{"formula": "hydroxyl-covered wurtzite-type ZnO(0001) bearing 5.6 bridge-bonded OH groups per square nanometer", "case": "surface O atom (bonded to H and Zn, and to Al of the adsorbate; donating an H bond to O; 0.6 Å above the adsorbate-free surface's top heavy atom; one of 2 alike) beside reacted AlMe2Cl (split into C2H6Al (on O) and Cl (on Zn)), coverage = 0.92/nm2", "xc": "r2SCAN ΔSCF on r2SCAN+rVV10 geometries", "remark": "its lab check passed, but had no case like this; the slab has an unscreened polarization field; the slab's own field lowers the top's lines by roughly 0.2 eV against the substrate's; other products may be lower", "core-level O 1s binding energy (from the vacuum level of the adsorbate-free surface, calibrated to one measured line) [eV]": 534.56, "core-level O 1s binding-energy shift (relative to the substrate's own line) [eV]": 1.28, "initial-state part of the O 1s shift (relative to the substrate's own line) [eV]": -0.11}
{"formula": "uncovered (0001) face of ruthenium", "case": "O atom (bonded to C and Si, and to Ru of the surface) of intact adsorbed SiMe3(OEt), coverage = 0.99/nm2", "xc": "RPBE ΔSCF on r2SCAN+rVV10 geometries", "remark": "its lab check passed, but had no case like this; at best metastable, as a reacted form is lower", "core-level O 1s binding energy (from the Fermi level, calibrated to one measured line) [eV]": 532.34}
{"formula": "bare Al(111)", "case": "O atom (bonded to H and C, and to Al of the surface) of intact adsorbed acetic acid, coverage 0.91 per nm²", "xc": "PBEsol ΔSCF on r2SCAN+rVV10 geometries", "remark": "its lab check passed, but had no case like this", "core-level O 1s binding energy (from the Fermi level, calibrated to one measured line) [eV]": 533.17}
{"formula": "bare NiAl(110)", "case": "O atom (bonded to C and Ti, and to Al of the surface; one of 3 alike) of intact adsorbed Ti(OMe)4, coverage 1.08 per nm²", "xc": "r2SCAN ΔSCF on r2SCAN+rVV10 geometries", "remark": "its lab check passed, but had no case like this", "core-level O 1s binding energy (from the Fermi level, calibrated to one measured line) [eV]": 531.82}
{"formula": "a-Al₂O₃ functionalized with OH at 7.2 groups/nm²", "case": "surface O atom (bonded to 3 Al, and to Zr of the adsorbate; 1.8 Å below the adsorbate-free surface's top heavy atom) beside intact adsorbed ZrCl4, coverage = 0.90/nm2", "xc": "PBEsol ΔSCF on r2SCAN+rVV10 geometries", "remark": "its lab check passed, but had no case like this; one small patch, and a learned potential made the glass; the surface is metastable, as it has a lower form; a bond of the surface opens", "core-level O 1s binding energy (from the vacuum level of the adsorbate-free surface, calibrated to one measured line) [eV]": 535.99, "core-level O 1s binding-energy shift (relative to the substrate's own line) [eV]": -0.06}
{"formula": "(0001)-oriented β-Si₃N₄ with surface concentrations of 6.0 × 10¹⁴ NH₂/cm² and 6.0 × 10¹⁴ NH/cm²", "case": "O atom (bonded to C and Al; accepting 2 H bonds from N) of intact adsorbed AlMe2(OiPr), coverage = 0.67/nm2", "xc": "PBEsol ΔSCF on r2SCAN+rVV10 geometries", "remark": "its lab check passed, but had no case like this", "core-level O 1s binding energy (from the vacuum level of the adsorbate-free surface, calibrated to one measured line) [eV]": 534.76}
{"formula": "TaN(001)–amorphous SiO₂–TaN(001) junction with O added at an areal density of 4.0 nm⁻²", "case": "O atom (bonded to 1 Si at 1.61 Å and 1 Ta at 2.02 Å with an angle of 132°; 2.1 Å into the amorphous SiO2 from the electrode's outer plane) in a stack", "xc": "LAK ΔSCF on r2SCAN geometries", "remark": "atoms' shifts narrowly missed their lab check; one small model of the interface; the oxide's binding energies are probably too high", "core-level O 1s binding energy (from the Fermi level, calibrated to one measured line) [eV]": 531.04}
{"formula": "bare W(110)", "case": "O atom (bonded to C, and to W of the surface; accepting an H bond from O) of intact adsorbed acetylacetone (enol), coverage 0.88 per nm²", "xc": "PBEsol ΔSCF on r2SCAN+rVV10 geometries", "remark": "its lab check passed, but had no case like this", "core-level O 1s binding energy (from the Fermi level, calibrated to one measured line) [eV]": 531.42}
{"formula": "hydroxyl-covered monoclinic HfO₂(1̄11) with OH densities of 2.3 nm⁻² (terminal) and 2.3 nm⁻² (bridging)", "case": "surface O atom (bonded to Hf, and to C of the adsorbate; level with the adsorbate-free surface's top heavy atom) beside intact adsorbed acetylacetone (enol), coverage = 0.76/nm2", "xc": "r2SCAN ΔSCF on r2SCAN+rVV10 geometries", "remark": "its lab check passed, but had no case like this; at best metastable, as a reacted form is lower; a bond of the surface opens", "core-level O 1s binding energy (from the vacuum level of the adsorbate-free surface, calibrated to one measured line) [eV]": 535.81, "core-level O 1s binding-energy shift (relative to the substrate's own line) [eV]": 0.60, "initial-state part of the O 1s shift (relative to the substrate's own line) [eV]": 0.05, "final-state (screening) part of the O 1s shift (relative to the substrate's own line) [eV]": 0.55}
{"formula": "amorphous InGaZnO4 with 6.9 OH per nm²", "case": "surface O atom (bonded to Zn and Ga, and to C of the adsorbate; 0.4 Å below the adsorbate-free surface's top heavy atom) beside intact adsorbed CF2, coverage 0.86 per nm²", "xc": "r2SCAN ΔSCF on r2SCAN+rVV10 geometries", "remark": "its lab check passed, but had no case like this; one small patch, and a learned potential made the glass; the surface is metastable, as it has a lower form; a bond of the surface opens", "core-level O 1s binding energy (from the vacuum level of the adsorbate-free surface, calibrated to one measured line) [eV]": 536.71, "core-level O 1s binding-energy shift (relative to the substrate's own line) [eV]": 2.16, "initial-state part of the O 1s shift (relative to the substrate's own line) [eV]": 1.13, "final-state (screening) part of the O 1s shift (relative to the substrate's own line) [eV]": 1.03}
{"formula": "TiN(111), with a full layer of O in the places of the next N, and H on one O in three", "case": "O atom (bonded to 2 O, and to Ti of the surface) of intact adsorbed O3, coverage 1.08 per nm²", "xc": "RPBE ΔSCF on r2SCAN+rVV10 geometries", "remark": "its lab check passed, but had no case like this; an idealized termination; at best metastable, as a reacted form is lower; a bond of the surface opens", "core-level O 1s binding energy (from the Fermi level, calibrated to one measured line) [eV]": 533.95}
{"formula": "α-cristobalite SiO₂(101) surface with 4.9 single silanol groups per nm²", "case": "surface O atom (bonded to 2 Si, and to La of the adsorbate; 1.7 Å below the adsorbate-free surface's top heavy atom) beside the adsorbed product of the step La-O-H* + Hf(NMe2)4 → La-O-Hf(NMe2)3* + HNMe2 (earlier: LaCp3 binds at O-H and loses Cp as CpH, then H2O replaces the grafted group's Cp with OH, releasing CpH (twice)), coverage = 0.61/nm2", "xc": "PBEsol ΔSCF on r2SCAN+rVV10 geometries", "remark": "its lab check passed, but had no case like this; the product may have lower forms", "core-level O 1s binding energy (from the vacuum level of the adsorbate-free surface, calibrated to one measured line) [eV]": 538.11, "core-level O 1s binding-energy shift (relative to the substrate's own line) [eV]": 0.17}